DFT results

According to ωB97X-D3(BJ), TiF4 + CH3 → TiF3 + CH3F (abstraction, gas phase) has a ΔS‡(298 K, 1 bar) relative to separated reactants on the doublet surface of -112.7 J/(mol K) and a ZPE(TS) − ΣZPE(isolated reactants) for the doublet path of 10.8 kJ/mol.

According to ωB97X-D3(BJ), the gas-phase insertion pathway from TiCl4 + SiCl2 to Ti(SiCl3)Cl3 has an activation entropy ΔS‡ at 298 K and 1 bar for the singlet pathway from isolated reactants of -146.5 J/(mol K) and a ΔZPVE from the separated reactants to the singlet TS of 1.5 kJ/mol.

At the ωB97X-D3(BJ) level, the gas-phase ligand exchange GeCl4 + SiH3N(CH3)2 → GeCl3N(CH3)2 + SiH3Cl shows an activation entropy ΔS‡ at 298 K and 1 bar for the singlet pathway from isolated reactants of -194.4 J/(mol K) and a ΔZPVE from the separated reactants to the singlet TS of 10.1 kJ/mol.

According to ωB97X-D3(BJ) (ωB97X-V for some structures), the gas-phase oxidative addition W(CO)5 + SiH2Cl2 → W(SiH2Cl)Cl(CO)5 has an activation entropy ΔS‡ at 298 K and 1 bar for the singlet pathway from isolated reactants of -174.6 J/(mol K) and a ΔZPVE from the separated reactants to the singlet TS of 2.6 kJ/mol.

According to ωB97X-D3(BJ), the homogeneous gas reaction in which WF6 and SiH(CH3)3 swap ligands to yield WHF5 and SiF(CH3)3 has an activation entropy ΔS‡ at 298 K and 1 bar for the singlet pathway from isolated reactants of -154.5 J/(mol K) and a ΔZPVE from the separated reactants to the singlet TS of 6.2 kJ/mol.

According to ωB97X-D3(BJ), the gas-phase ligand substitution of ZrCl4 with SiH3N(CH3)2, giving Zr(N(CH3)2)Cl3 and releasing SiH3Cl has an activation entropy ΔS‡ at 298 K and 1 bar for the singlet pathway from isolated reactants of -183.6 J/(mol K) and a ΔZPVE from the separated reactants to the singlet TS of 5.4 kJ/mol.

According to ωB97X-D3(BJ), the gas-phase abstraction Ru(cymene)(tmm) + CH3 → Ru(cyclo[C(C(CH3)2)CHCHC(CH3)CHCH])(tmm) + CH4 (cymene: p-cymene, tmm: trimethylenemethane) has a ΔS‡(298 K, 1 bar) relative to separated reactants on the doublet surface of -141.5 J/(mol K) and a ZPE(TS) − ΣZPE(isolated reactants) for the doublet path of -3.4 kJ/mol.

According to ωB97X-D3(BJ), the homogeneous gas reaction in which MoF6 and Al(C2H5)3 swap ligands to yield Mo(C2H5)F5 and Al(C2H5)2F has an activation entropy ΔS‡ at 298 K and 1 bar for the singlet pathway from isolated reactants of -180.3 J/(mol K) and a ΔZPVE from the separated reactants to the singlet TS of 6.6 kJ/mol.

At the ωB97X-D3(BJ) level, the gas-phase reaction Hf(CH3)2Cp2 + SiF(OSiH3)3 → Hf(CH3)Cp2F + Si(CH3)(OSiH3)3 (second reactant: a molecular model of a fluoride; surface modeled: silica) shows an activation entropy ΔS‡ at 298 K and 1 bar for the singlet pathway from isolated reactants of -226.5 J/(mol K) and a ΔZPVE from the separated reactants to the singlet TS of 9.5 kJ/mol.

According to ωB97X-D3(BJ), the gas-phase ligand exchange ZrF4 + Si2H6 → ZrHF3 + SiH3SiH2F has an activation entropy ΔS‡ at 298 K and 1 bar for the singlet pathway from isolated reactants of -154.9 J/(mol K) and a ΔZPVE from the separated reactants to the singlet TS of 6.9 kJ/mol.

At the ωB97X-D3(BJ) level, the gas-phase protolysis SiH4 + HI → SiH3I + H2 shows an activation entropy ΔS‡ at 298 K and 1 bar for the singlet pathway from isolated reactants of -113.6 J/(mol K) and a ΔZPVE from the separated reactants to the singlet TS of 7.0 kJ/mol.

At the ωB97X-D3(BJ) level, the gas-phase reaction NH3 + SiCl(OSiH3)3 → HCl + Si(NH2)(OSiH3)3 (second reactant: a molecular model of a chloride; surface modeled: silica) shows an activation entropy ΔS‡ at 298 K and 1 bar for the singlet pathway from isolated reactants of -189.7 J/(mol K) and a ΔZPVE from the separated reactants to the singlet TS of 15.9 kJ/mol.

At the ωB97X-D3(BJ) level, the gas-phase silylation SiH2Cl2 + SiH2Cl2 → SiHCl2SiHCl2 + H2 shows an activation entropy ΔS‡ at 298 K and 1 bar for the singlet pathway from isolated reactants of -154.3 J/(mol K) and a ΔZPVE from the separated reactants to the singlet TS of -2.8 kJ/mol.

At the ωB97X-D3(BJ) level, the gas-phase reaction Si(CH3)2(N(CH3)2)2 + Si(OH)(NH2)3 → Si(CH3)2(N(CH3)2)(OSi(NH2)3) + HN(CH3)2 (second reactant: a molecular model of a silanol on nitride; surface modeled: silicon nitride) shows an activation entropy ΔS‡ at 298 K and 1 bar for the singlet pathway from isolated reactants of -220.7 J/(mol K) and a ΔZPVE from the separated reactants to the singlet TS of 11.6 kJ/mol.

At the ωB97X-D3(BJ) (ωB97X-V for some structures) level, the gas-phase reaction MoOF4 + Si(OH)2(OSiH3)2 → MoO(OSi(OH)(OSiH3)2)F3 + HF (second reactant: a molecular model of a geminal silanol; surface modeled: silica) shows an activation entropy ΔS‡ at 298 K and 1 bar for the singlet pathway from isolated reactants of -187.0 J/(mol K) and a ΔZPVE from the separated reactants to the singlet TS of -5.2 kJ/mol.

At the ωB97X-D3(BJ) level, the gas-phase protolysis WCl5 + HCOOH → W(HCOO)Cl4 + HCl shows a ΔS‡(298 K, 1 bar) relative to separated reactants on the doublet surface of -148.7 J/(mol K) and a ZPE(TS) − ΣZPE(isolated reactants) for the doublet path of -7.5 kJ/mol.

According to ωB97X-D3(BJ), the gas-phase abstraction InF3 + H → InF2 + HF has a ΔS‡(298 K, 1 bar) relative to separated reactants on the doublet surface of -86.8 J/(mol K) and a ZPE(TS) − ΣZPE(isolated reactants) for the doublet path of 7.4 kJ/mol.

According to ωB97X-D3(BJ), the gas-phase ligand exchange SiHCl3 + AlI3 → SiHCl2I + AlClI2 has an activation entropy ΔS‡ at 298 K and 1 bar for the singlet pathway from isolated reactants of -174.1 J/(mol K) and a ΔZPVE from the separated reactants to the singlet TS of 1.8 kJ/mol.

According to ωB97X-D3(BJ), the gas-phase ligand exchange SiHCl3 + SiH2Cl2 → SiCl4 + SiH3Cl has an activation entropy ΔS‡ at 298 K and 1 bar for the singlet pathway from isolated reactants of -163.8 J/(mol K) and a ΔZPVE from the separated reactants to the singlet TS of 1.8 kJ/mol.

At the ωB97X-D3(BJ) level, the gas-phase ligand exchange Pt(CH3)2(cod) + SiH2Cl2 → Pt(CH3)(cod)Cl + SiH2ClCH3 (cod: 1,5-cyclooctadiene) shows an activation entropy ΔS‡ at 298 K and 1 bar for the singlet pathway from isolated reactants of -197.5 J/(mol K) and a ΔZPVE from the separated reactants to the singlet TS of 8.2 kJ/mol.

According to ωB97X-D3(BJ), the gas-phase oxidative addition Ru(cod)(CO)2 + NH3 → RuH(NH2)(cod)(CO)2 (cod: 1,5-cyclooctadiene) has an activation entropy ΔS‡ at 298 K and 1 bar for the singlet pathway from isolated reactants of -161.6 J/(mol K) and a ΔZPVE from the separated reactants to the singlet TS of -2.2 kJ/mol.

At the ωB97X-D3(BJ) level, the gas-phase abstraction Pt(acac)2 + H → Pt(CH3C(O)CHC(CH2)O)(acac) + H2 (acac: acetylacetonate) shows a ΔS‡(298 K, 1 bar) relative to separated reactants on the doublet surface of -83.2 J/(mol K) and a ZPE(TS) − ΣZPE(isolated reactants) for the doublet path of -6.6 kJ/mol.

According to ωB97X-D3(BJ), the gas-phase abstraction Co(tmeda)Cl2 + H → Co(CH3N(CH3)CH2CHN(CH3)CH3)Cl2 + H2 (tmeda: tetramethylethylenediamine) (remark: spin-contaminated) has an entropy of activation at 298 K and 1 bar relative to the separated reactants on the triplet path of -86.3 J/(mol K) and a ZPE term in the triplet-channel enthalpy barrier referenced to infinitely separated reactants of -4.6 kJ/mol.

According to ωB97X-D3(BJ), the gas-phase oxidative-addition pathway from Pt(CH3)2 + CH3OH to PtH(CH3O)(CH3)2 has an activation entropy ΔS‡ at 298 K and 1 bar for the singlet pathway from isolated reactants of -158.6 J/(mol K) and a ΔZPVE from the separated reactants to the singlet TS of -5.0 kJ/mol.

At the ωB97X-D3(BJ) level, the gas-phase addition reaction of CrO2Cl2 with CH3OH giving CrO(CH3O)(OH)Cl2 shows an activation entropy ΔS‡ at 298 K and 1 bar for the singlet pathway from isolated reactants of -166.9 J/(mol K) and a ΔZPVE from the separated reactants to the singlet TS of -5.7 kJ/mol.

At the ωB97X-D3(BJ) level, the gas-phase reaction Si(CH3)3(OCH3) + HOSiH2OSiH2OH → Si(CH3)3(OSiH2OSiH2OH) + CH3OH (second reactant: a molecular model of a pair of neighbouring silanols; surface modeled: silica) shows an activation entropy ΔS‡ at 298 K and 1 bar for the singlet pathway from isolated reactants of -210.0 J/(mol K) and a ΔZPVE from the separated reactants to the singlet TS of 4.6 kJ/mol.

At the ωB97X-D3(BJ) level, the gas-phase reaction MoOF4 + Si(OH)(NH2)3 → MoO(OSi(NH2)3)F3 + HF (second reactant: a molecular model of a silanol on nitride; surface modeled: silicon nitride) shows an activation entropy ΔS‡ at 298 K and 1 bar for the singlet pathway from isolated reactants of -182.1 J/(mol K) and a ΔZPVE from the separated reactants to the singlet TS of -4.4 kJ/mol.

According to ωB97X-D3(BJ), the gas-phase abstraction Rh(EtCp)(chd) + H → Rh(cyclo[C(CH2CH2)CHCHCHCH])(chd) + H2 (chd: 1,3-cyclohexadiene) has a ΔS‡(298 K, 1 bar) relative to separated reactants on the doublet surface of -95.9 J/(mol K) and a ZPE(TS) − ΣZPE(isolated reactants) for the doublet path of -6.6 kJ/mol.

According to ωB97X-D3(BJ), the gas-phase reaction Hf(CH3O)(MeCp)2(CH3) + Si(OH)(NH2)3 → Hf(OSi(NH2)3)(CH3O)(MeCp)2 + CH4 (second reactant: a molecular model of a silanol on nitride; surface modeled: silicon nitride) has an activation entropy ΔS‡ at 298 K and 1 bar for the singlet pathway from isolated reactants of -226.8 J/(mol K) and a ΔZPVE from the separated reactants to the singlet TS of 0.9 kJ/mol.

At the ωB97X-D3(BJ) level, the gas-phase ligand exchange Cu(acac)2 + SiH2Cl2 → Cu(acac)Cl + SiH2ClOC(CH3)(CHC(CH3)(O)) (acac: acetylacetonate) shows a ΔS‡(298 K, 1 bar) relative to separated reactants on the doublet surface of -195.5 J/(mol K) and a ZPE(TS) − ΣZPE(isolated reactants) for the doublet path of 7.4 kJ/mol.

According to ωB97X-D3(BJ), the gas-phase silylation Ir(EtCp)(chd) + SiH4 → Ir(SiH3)(chd) + EtCpH (EtCpH: 1-ethylcyclopentadiene, chd: 1,3-cyclohexadiene) has an activation entropy ΔS‡ at 298 K and 1 bar for the singlet pathway from isolated reactants of -153.2 J/(mol K) and a ΔZPVE from the separated reactants to the singlet TS of 1.8 kJ/mol.

At the ωB97X-D3(BJ) level, the gas-phase abstraction Ir(EtCp)(cod) + H → Ir(cyclo[C(CH2CH2)CHCHCHCH])(cod) + H2 (cod: 1,5-cyclooctadiene) shows a ΔS‡(298 K, 1 bar) relative to separated reactants on the doublet surface of -98.3 J/(mol K) and a ZPE(TS) − ΣZPE(isolated reactants) for the doublet path of -6.4 kJ/mol.